Calculations on CaCu2NiZn2 in #38 with phonons alone in r²SCAN, at 300 K yield a mean free path of electrons at 300 K in r2SCAN of 11.1 nm.
With phonons alone in r²SCAN, at 300 K, we obtain for Co2LiSi in #225 a mean free path of electrons at 300 K in r2SCAN of 25.6 nm.
With phonons alone in r²SCAN, at 300 K, we obtain for L12 Al3Sc a mean free path of electrons at 300 K in r2SCAN of 22.5 nm.
With phonons alone in r²SCAN, at 300 K, we obtain for InLi2Pt in #216 a mean free path of electrons at 300 K in r2SCAN of 11.3 nm.
With phonons alone in r²SCAN, at 300 K, we obtain for GaNbZn2 in #123 a mean free path of electrons at 300 K in r2SCAN of 25.4 nm.
Calculations on AgCa in #63 with phonons alone in r²SCAN, at 300 K yield a mean free path of electrons at 300 K in r2SCAN of 14.0 nm.
Calculations on Al5NiZr in #123 with phonons alone in r²SCAN, at 300 K yield a mean free path of electrons at 300 K in r2SCAN of 10.4 nm.
Calculations on Al5CuTi2 in #123 with phonons alone in r²SCAN, at 300 K yield a mean free path of electrons at 300 K in r2SCAN of 19.8 nm.
With phonons alone in r²SCAN, at 300 K, we obtain for MgPtRhSc in #216 a mean free path of electrons at 300 K in r2SCAN of 21.4 nm.
With phonons alone in r²SCAN, at 300 K, we obtain for WC-type AsTa a mean free path of electrons at 300 K in r2SCAN of 28.2 nm.
With phonons alone in r²SCAN, at 300 K, we obtain for AgAlNa in #63 a mean free path of electrons at 300 K in r2SCAN of 15.1 nm.
With phonons alone in r²SCAN, at 300 K, we obtain for Ca2Cu2K3 in #187 a mean free path of electrons at 300 K in r2SCAN of 33.1 nm.
With phonons alone in r²SCAN, at 300 K, we obtain for GaLaZn3 in #107 a mean free path of electrons at 300 K in r2SCAN of 8.8 nm.
With phonons alone in r²SCAN, at 300 K, we obtain for Cd3La in #225 a mean free path of electrons at 300 K in r2SCAN of 7.5 nm.
With phonons alone in r²SCAN, at 300 K, we obtain for BaHg2 in #191 a mean free path of electrons at 300 K in r2SCAN of 4.5 nm.
With phonons alone in r²SCAN, at 300 K, we obtain for FMg in #129 a mean free path of electrons at 300 K in r2SCAN of 15.0 nm.
Calculations on C15 Rh2Y with phonons alone in r²SCAN, at 300 K yield a mean free path of electrons at 300 K in r2SCAN of 6.7 nm.
Calculations on BaLaPt2Sb2 in #164 with phonons alone in r²SCAN, at 300 K yield a mean free path of electrons at 300 K in r2SCAN of 10.6 nm.
Calculations on Al5Ni2Zr in #139 with phonons alone in r²SCAN, at 300 K yield a mean free path of electrons at 300 K in r2SCAN of 13.7 nm.
With phonons alone in r²SCAN, at 300 K, we obtain for Pd2Si2Th in #139 a mean free path of electrons at 300 K in r2SCAN of 7.8 nm.
Calculations on BeCoNiSi2 in #156 with phonons alone in r²SCAN, at 300 K yield a mean free path of electrons at 300 K in r2SCAN of 22.2 nm.
With phonons alone in r²SCAN, at 300 K, we obtain for Hg2K in #74 a mean free path of electrons at 300 K in r2SCAN of 3.7 nm.
Calculations on As2CsPd2 in #12 with phonons alone in r²SCAN, at 300 K yield a mean free path of electrons at 300 K in r2SCAN of 5.8 nm.
Calculations on MgP4Zr3 in #221 with phonons alone in r²SCAN, at 300 K yield a mean free path of electrons at 300 K in r2SCAN of 5.8 nm.